Simulation summary

| Compound | System | Functional | Remark | Result |
|---|---|---|---|---|
| amorphous indium gallium oxide with an atomic In:Ga ratio of 3:1 | O atom (bonded to 2 In and 1 Ga; 1.97 Å from the defect) at an O vacancy holding one H (charge -1; as H on metal; the missing O was bonded to 1 In and 2 Ga; nearest metals Ga at 1.8 Å, In at 2.0 Å, Ga at 2.7 Å, Ga at 3.0 Å and Ga at 3.5 Å) | LAK on r2SCAN geometries | such values missed their lab check; a learned potential made the glass; it may ionize in a larger cell; metals trap two of the electrons, and in HSE06 such forms are almost never as stable as charge +1 | nuclear quadrupole coupling constant C_Q of ¹⁷O 5.06 MHz |
| low-density amorphous structure of InGaZnO4 at 5.24 grams per cubic centimetre | O atom (bonded to 1 Ga and 2 Zn at 1.82 to 1.88 Å), defect-free, melt-quenched sample 1 | LAK on r2SCAN geometries | such values missed their lab check; a learned potential made the glass | nuclear quadrupole coupling constant C_Q of ¹⁷O 4.27 MHz |
| amorphous In-Ga-Zn-O (In:Ga:Zn = 5:1:6) | O atom (bonded to 2 In and 2 Zn; 2.78 Å from the defect) at an O vacancy holding one H (charge -1; as H on metal; the missing O was bonded to 1 In, 1 Ga and 2 Zn; nearest metals Zn at 2.0 Å, In at 2.1 Å, Zn at 2.3 Å, Ga at 2.4 Å and Zn at 2.9 Å) | LAK on r2SCAN geometries | such values missed their lab check; a learned potential made the glass; it may ionize in a larger cell; metals trap two of the electrons, and in HSE06 such forms are almost never as stable as charge +1 | nuclear quadrupole coupling constant C_Q of ¹⁷O 1.49 MHz |
| amorphous indium gallium oxide with an atomic In:Ga ratio of 1:1 | O atom (bonded to 3 In and 1 Ga; 3.00 Å from the defect) at an O vacancy (charge 0; the missing O was bonded to 1 In and 2 Ga; nearest metals Ga at 1.6 Å, In at 1.6 Å, Ga at 2.7 Å, Ga at 3.0 Å and In at 3.2 Å) | r2SCAN meta-GGA | such values missed their lab check; a learned potential made the glass | nuclear quadrupole coupling constant C_Q of ¹⁷O -2.57 MHz; quadrupolar asymmetry 0.43 |
| amorphous In-Ga-Zn-O (In:Ga:Zn = 2:1:2) | O atom (bonded to 3 In; 2.97 Å from the defect) at an O vacancy holding one H (charge +1; as H on metal; the missing O was bonded to 3 In and 1 Ga; nearest metals Ga at 1.8 Å, In at 2.4 Å, In at 2.5 Å, In at 2.5 Å and Ga at 3.6 Å) | HSE06 on r2SCAN geometries | such values missed their lab check; a learned potential made the glass | nuclear quadrupole coupling constant C_Q of ¹⁷O 5.73 MHz |
| amorphous In-Ga-Zn-O (In:Ga:Zn = 2:1:1) | O atom (bonded to 2 In, 1 Ga and 1 Zn; 2.79 Å from the defect) at an O vacancy holding one H (charge -1; as H on metal; the missing O was bonded to 1 In, 1 Ga and 1 Zn; nearest metals In at 2.2 Å, In at 2.6 Å, Ga at 3.3 Å, Zn at 3.6 Å and Ga at 3.8 Å) | LAK on r2SCAN geometries | such values missed their lab check; a learned potential made the glass; it may ionize in a larger cell; metals trap two of the electrons, and in HSE06 such forms are almost never as stable as charge +1; includes a lasting rearrangement of the glass | nuclear quadrupole coupling constant C_Q of ¹⁷O -0.98 MHz |
| amorphous indium zinc oxide with an atomic In:Zn ratio of 1:3 | O atom (bonded to 1 In and 3 Zn at 1.99 to 2.07 Å), defect-free, melt-quenched sample 1 | LAK on r2SCAN geometries | such values missed their lab check; a learned potential made the glass | nuclear quadrupole coupling constant C_Q of ¹⁷O -2.69 MHz |
| amorphous In-Ga-Zn-O (In:Ga:Zn = 3:1:1) | O atom (bonded to 2 In, 1 Ga and 1 Zn at 1.99 to 2.18 Å), defect-free, melt-quenched sample 1 | r2SCAN with semicore states | such values missed their lab check; a learned potential made the glass | nuclear quadrupole coupling constant C_Q of ¹⁷O 2.36 MHz |
| amorphous In-Ga-Zn-O (In:Ga:Zn = 2:2:1) | O atom (bonded to 2 In and 1 Ga; 3.31 Å from the defect) at interstitial H (charge -1; as H on metal; nearest metals Zn at 1.6 Å, In at 2.3 Å, In at 2.6 Å, Ga at 3.4 Å and In at 3.6 Å) | HSE06 on r2SCAN geometries | such values missed their lab check; a learned potential made the glass; usually not the lowest form at this charge | nuclear quadrupole coupling constant C_Q of ¹⁷O 4.72 MHz |
| amorphous In-Ga-Zn-O (In:Ga:Zn = 1:3:2) | O atom (bonded to 1 Ga and 3 Zn; 3.45 Å from the defect) at an O vacancy holding one H (charge +1; as H on metal; the missing O was bonded to 1 In, 1 Ga and 2 Zn; nearest metals Ga at 1.8 Å, Zn at 1.9 Å, In at 2.4 Å, Zn at 2.6 Å and Ga at 3.6 Å) | HSE06 on r2SCAN geometries | such values missed their lab check; a learned potential made the glass | nuclear quadrupole coupling constant C_Q of ¹⁷O -2.97 MHz |
| amorphous In-Ga-Zn oxide (In:Ga:Zn = 4:1:1) | O atom (bonded to 3 In and 1 Zn; 3.79 Å from the defect) at interstitial H (charge +1; as a hydroxyl; nearest metals Zn at 2.4 Å, In at 2.5 Å, In at 2.6 Å, In at 2.7 Å and In at 2.7 Å) | r2SCAN meta-GGA | such values missed their lab check; a learned potential made the glass | nuclear quadrupole coupling constant C_Q of ¹⁷O 1.45 MHz; quadrupolar asymmetry 0.86 |
| amorphous In-Ga-Zn-O (In:Ga:Zn = 1:3:6) | O atom (bonded to 2 Ga and 2 Zn; 2.49 Å from the defect) at an O vacancy holding one H (charge +1; as H on metal; the missing O was bonded to 2 Ga and 2 Zn; nearest metals Ga at 1.8 Å, Ga at 2.3 Å, Zn at 2.3 Å, Zn at 2.5 Å and Zn at 3.2 Å) | LAK on r2SCAN geometries | such values missed their lab check; a learned potential made the glass | nuclear quadrupole coupling constant C_Q of ¹⁷O -2.57 MHz |